crystal & symmetry & functional & largest spin moment on one atom [μB] \\
\hline
CsCrSe2 & R3m & PBEsol+U & 3.335 \\